Computed values

CH3C(C)(CH2)NH2 on Mo/N-terminated β-Mo2N(001) | rev-vdW-DF2 (remark: this method missed its lab check) | formation energy (gas-phase references: CH4, NH3, H2): 2.09 eV
Si-terminated TiSi(210) slab with SiCl2I adsorbed (bulk axes b < c < a) | RPBE//rev-vdW-DF2 (remark: the same calculation in rev-vdW-DF2 missed its lab check; some starts fell apart, so it may be short-lived) | formation energy referenced to gas-phase HCl, SiH4, HI and H2: -2.74 eV
SiH2OC(CH3)(CHC(CH3)(O)) adsorbed on Sc/Si-terminated ScSi(010) (axes c < a < b) | rev-vdW-DF2 (remark: this method missed its lab check; the program warned about an electronic state) | formation energy referenced to gas-phase CH4, H2O, SiH4 and H2: 1.88 eV
Ru(cyclo[C(CHCH3)CHCHCHCHCH]) adsorbed at the (0001) face of Ru | optB88-vdW//rev-vdW-DF2 (remark: the same calculation in rev-vdW-DF2 missed its lab check) | formation energy (reference species: Ru(s), CH4(g), H2(g)): 6.77 eV
adsorbed BN on the Ru/Si-terminated (110) surface of CsCl-type RuSi | optB88-vdW//rev-vdW-DF2 (remark: the same calculation in rev-vdW-DF2 missed its lab check; the surface itself rearranges) | formation energy (gas-phase references: BH3, NH3, H2): -0.51 eV
a C vacancy near the interface of SiO2 on 4H-SiC(11-20), 3.8 Å into the 4H-SiC from interface 2, at a site bonded to 4 Si, Fermi level at the VBM of 4H-SiC, against graphite | r2SCAN (remark: one site in one model; not checked against measurements) | E^f (q = +2): 2.43 eV
cubic CoSi2 (cobalt disilicide) (No. 225), neutral Si vacancy (VSi), rich conditions defined by equilibrium with the elemental solids or by vacancy formation energies falling to zero, other intermetallic or compound phases disregarded | r2SCAN (remark: not checked against measurements) | energy of formation at Co-rich chemical potentials: 1.73 eV | energy of formation at Si-rich chemical potentials: 2.34 eV
interstitial O2 molecule in amorphous In-Ga-Zn oxide (In:Ga:Zn = 1:2:1), site beside a cavity, triplet O2 when q = 0, no metal–O bond at either end, n-type limit with E_F at the CBM, vs. O2 gas | r2SCAN (remark: a learned potential made the glass; not checked against measurements, and a related check on crystals missed; without dispersion; one site in one model) | defect formation energy E^f[X^q] for q = 0: 0.27 eV | defect formation energy E^f[X^q] for q = -1: -0.25 eV
tailed-C7 adsorbed on Mo(110), tailed-C7: a ring of six bare carbon atoms with a seventh on it | RPBE//rev-vdW-DF2 (remark: the same calculation in rev-vdW-DF2 missed its lab check) | formation energy w.r.t. CH4(g) + H2(g): 10.91 eV
N_O in a-InGaZnO4 (cooling rate 270 K/ps), O site coordinated by one Ga (1.84 Å), two Zn (2.05, 2.18 Å) and one In (2.14 Å) in the pristine host, Fermi level at CBM, relative to ½N2 and ½O2 | HSE06 (relaxed in HSE06) (remark: a learned potential made the glass; not checked against measurements, and a related check on crystals missed; one site in one model) | defect formation energy E^f[X^q] for q = +1: 6.29 eV | defect formation energy E^f[X^q] for q = 0: 4.92 eV | defect formation energy E^f[X^q] for q = -1: 3.76 eV
Nb(N(CH3)2)4 adsorbed on Si-terminated NbSi2(10-12) | rev-vdW-DF2 (remark: this method missed its lab check) | formation energy (reference phases: Nb(s), CH4(g), NH3(g), H2(g)): 5.03 eV
Al(C2H5)2Cp adsorbed on Al-terminated Al3Ti(110) | RPBE//rev-vdW-DF2 (remark: the same calculation in rev-vdW-DF2 missed its lab check) | formation energy (against Al(C2H5)2Cp(g)): 0.31 eV | formation energy (reference species: Al(s), CH4(g), H2(g)): 10.05 eV
V_O defect in amorphous In-Zn oxide, In/Zn = 2/1, mean over sites, Fermi level at the conduction band minimum, against ½O2 | HSE06 (relaxed in HSE06) (remark: a learned potential made the glass; not checked against measurements) | defect formation energy E^f[X^q] for q = +2: 2.09 eV
molecule of O2 occupying an interstice in an amorphous oxide of In and Zn in the atomic ratio 5:1, site beside a cavity, triplet O2 when q = 0, no metal–O bond at either end, n-type limit with E_F at the CBM, vs. O2 gas | HISS (remark: a learned potential made the glass; not checked against measurements, and a related check on crystals missed; without dispersion; one site in one model; includes a lasting rearrangement of the glass) | defect formation energy E^f[X^q] for q = -2: -0.28 eV
adsorbed cyclo[CH(Si)CHCHCHCH] on the Si-terminated tetragonal MoSi2(112) surface | r²SCAN+rVV10//rev-vdW-DF2 (remark: the same calculation in rev-vdW-DF2 missed its lab check) | formation energy (gas-phase references: SiH4, CH4, H2): 5.60 eV
RhO(chd) adsorbed on Rh(111), chd: 1,3-cyclohexadiene | optB88-vdW//rev-vdW-DF2 (remark: the same calculation in rev-vdW-DF2 missed its lab check) | formation energy (reference phases: Rh(s), CH4(g), H2O(g), H2(g)): 5.80 eV